Calculated properties

SiSn in Fm-3m, #225 by revTPSS (remark: doubtful: it includes the strain energy of another functional's geometry) → energy relative to the P-3m1 structure 15.72 meV/atom